Simulation summary

Compound; Symmetry; Functional; Result
SrRb₂P₂O₇; C2/c; r²SCAN; "average Rb vibrational frequency ωav 80 1/cm; average Sr vibrational frequency ωav 144 1/cm; average P vibrational frequency ωav 632 1/cm; average O vibrational frequency ωav 482 1/cm"
SnPd₂Mg; Fm3̄m; r²SCAN; "average Mg vibrational frequency ωav 234 1/cm; average Pd vibrational frequency ωav 90 1/cm; average Sn vibrational frequency ωav 127 1/cm"
CrH₁₆C₈O₂Br₂; P1̄; r²SCAN+rVV10; "average Cr vibrational frequency ωav 194 1/cm; average H vibrational frequency ωav 1696 1/cm; average C vibrational frequency ωav 808 1/cm; average O vibrational frequency ωav 528 1/cm; average Br vibrational frequency ωav 96 1/cm"
orthorhombic cesium alanate; -; r²SCAN; "average Cs vibrational frequency ωav 48 1/cm; average Al vibrational frequency ωav 220 1/cm; average H vibrational frequency ωav 951 1/cm"
calcium zinc oxysulfide; Pnma; r²SCAN; "average Ca vibrational frequency ωav 202 1/cm; average Zn vibrational frequency ωav 167 1/cm; average O vibrational frequency ωav 413 1/cm; average S vibrational frequency ωav 234 1/cm"
Na₂CaVO₉P₂; Pnma; r²SCAN+U; "average Na vibrational frequency ωav 202 1/cm; average Ca vibrational frequency ωav 204 1/cm; average V vibrational frequency ωav 325 1/cm; average P vibrational frequency ωav 645 1/cm; average O vibrational frequency ωav 500 1/cm"
manganoblödite (Na₂Mn(SO₄)₂·4H₂O); -; r²SCAN+U; "average Na vibrational frequency ωav 173 1/cm; average Mn vibrational frequency ωav 181 1/cm; average H vibrational frequency ωav 1701 1/cm; average S vibrational frequency ωav 675 1/cm; average O vibrational frequency ωav 465 1/cm"
YNiSn; Pnma; r²SCAN; "average Y vibrational frequency ωav 133 1/cm; average Ni vibrational frequency ωav 145 1/cm; average Sn vibrational frequency ωav 133 1/cm"
YCuOTe; P4/nmm; r²SCAN; "average Y vibrational frequency ωav 167 1/cm; average Cu vibrational frequency ωav 96 1/cm; average O vibrational frequency ωav 407 1/cm; average Te vibrational frequency ωav 108 1/cm"
AgCrS₂O₈; C2/m; r²SCAN+U; "average Ag vibrational frequency ωav 70 1/cm; average Cr vibrational frequency ωav 311 1/cm; average S vibrational frequency ωav 682 1/cm; average O vibrational frequency ωav 518 1/cm"
Zr3Ge; P42/n; r²SCAN; "average Zr vibrational frequency ωav 145 1/cm; average Ge vibrational frequency ωav 181 1/cm"
K₂B₂Se₇; C2/c; r²SCAN+rVV10; "average K vibrational frequency ωav 104 1/cm; average B vibrational frequency ωav 579 1/cm; average Se vibrational frequency ωav 151 1/cm"